MgZnSe2 (R3m), +2.4% biaxial strain in the (10-10) plane, other dimensions held / PET-MAD-S 1.6+D3(BJ) (machine-learned potential) / strain energy Es: 10.58 meV/atom / half-trace of the in-plane stress tensor (compression negative): 2.808 GPa
V4N (Pm-3m, #221), +0.5% (110) biaxial strain / MACE-MPA-0 (machine-learned potential) / strain energy Es: 0.284 meV/atom / half-trace of the in-plane stress tensor (compression negative): 0.736 GPa
TeI4 (I41/amd, #141), -2.4% (001) biaxial strain / HSE06+D3 / strain energy Es: 2.047 meV/atom / half-trace of the in-plane stress tensor (compression negative): -0.312 GPa
Pb6SSeTe4 (Cm, #8), -2% (100) biaxial strain / GFN1-xTB (tight binding) / strain energy Es: 16.50 meV/atom / half-trace of the in-plane stress tensor (compression negative): -5.162 GPa
Au5Sn (R32, #155), -4.5% equibiaxial strain in (11-20), other strain components zero / PET-MAD-S 1.6 (machine-learned potential) / strain energy Es: 58.80 meV/atom / half-trace of the in-plane stress tensor (compression negative): -12.65 GPa
Sr2YBiO2Te3 (Cm, #8), +2.4% equibiaxial strain in (001), other strain components zero / PET-MAD-S 1.6 (machine-learned potential) / strain energy Es: 7.237 meV/atom / half-trace of the in-plane stress tensor (compression negative): 1.620 GPa
Co2ZrSi2 (I4/mmm, #139), -3% strain along [100], no Poisson relaxation / PET-OMat-S (machine-learned potential) / strain energy Es: 11.27 meV/atom / uniaxial stress (tension positive): -8.963 GPa
Sc3RhNi2Ge3 (Amm2), +4.5% shear strain between [001] and [010] / PET-OMAD-S (machine-learned potential) / strain energy Es: 7.099 meV/atom / τ: 3.269 GPa
Si (Pm-3m, #221), +2.25% equibiaxial strain in (001), other strain components zero / PET-MAD-S 1.6 (machine-learned potential) / strain energy Es: 12.73 meV/atom / half-trace of the in-plane stress tensor (compression negative): 5.404 GPa
wurtzite CdSe (P63mc), -2.4% uniaxial strain along [1-100] / Stillinger-Weber (force field) / strain energy Es: 4.124 meV/atom / uniaxial stress (tension positive): -1.980 GPa
Bi3SbSeTe5 (Pm, #6), +0.5% (001) biaxial strain / r2SCAN+D3(BJ) / strain energy Es: 0.356 meV/atom / half-trace of the in-plane stress tensor (compression negative): 0.351 GPa
Ta5C3P2 (R-3m, #166), -1.5% [0001] uniaxial strain / PET-OMat-S (machine-learned potential) / strain energy Es: 2.010 meV/atom / uniaxial stress (tension positive): -3.484 GPa
AlGaTe2 (Cm, #8), +3% (001) biaxial strain / SevenNet-l3i5+D3(BJ) (machine-learned potential) / strain energy Es: 13.55 meV/atom / half-trace of the in-plane stress tensor (compression negative): 2.314 GPa
Cu7Cd (Fm-3m, #225), -0.75% [001] uniaxial strain / PET-OMat-S (machine-learned potential) / strain energy Es: 0.108 meV/atom / uniaxial stress (tension positive): -0.374 GPa
Sc5AgS8 (F-43m, #216), +1% equibiaxial strain in (111), other strain components zero / r2SCAN meta-GGA / strain energy Es: 2.141 meV/atom / half-trace of the in-plane stress tensor (compression negative): 1.667 GPa
CuHg2InS4 (Cm, #8), -3.6% (100) biaxial strain / vdW-DF-C09 / strain energy Es: 17.51 meV/atom / half-trace of the in-plane stress tensor (compression negative): -3.523 GPa
pyrite-type PbO2, -1% (001) biaxial strain / DFT (PBEsol) / strain energy Es: 1.836 meV/atom / half-trace of the in-plane stress tensor (compression negative): -2.114 GPa
NaScAs2O7 (C2, #5), +1% (001) biaxial strain / BLYP / strain energy Es: 1.000 meV/atom / half-trace of the in-plane stress tensor (compression negative): 1.132 GPa
Sn3Ge3Se5Te (P4mm, #99), +0.8% (001) biaxial strain / r2SCAN meta-GGA / strain energy Es: 1.295 meV/atom / half-trace of the in-plane stress tensor (compression negative): 1.078 GPa
Pb4Sn3Se2Te5 (R3m), -2.25% biaxial strain in the (0001) plane, other dimensions held / DFT (PBEsol) / strain energy Es: 11.16 meV/atom / half-trace of the in-plane stress tensor (compression negative): -2.672 GPa
Sr3MoO6 (P21/c, #14), +2% equibiaxial strain in (100), other strain components zero / DFT (PBEsol) / strain energy Es: 8.117 meV/atom / half-trace of the in-plane stress tensor (compression negative): 4.554 GPa
C3H12AlN (R3m, #160), +1.2% (11-20) biaxial strain / DFT-LDA / strain energy Es: 0.015 meV/atom / half-trace of the in-plane stress tensor (compression negative): 0.041 GPa
La2Sc4As2S (Cm, #8), -2.4% (001) biaxial strain / PET-OMat-S (machine-learned potential) / strain energy Es: 9.290 meV/atom / half-trace of the in-plane stress tensor (compression negative): -2.591 GPa
Cd6ZnS2Se5 (R3m), -3.6% biaxial strain in the (0001) plane / Stillinger-Weber (force field) / strain energy Es: 27.83 meV/atom / half-trace of the in-plane stress tensor (compression negative): -4.881 GPa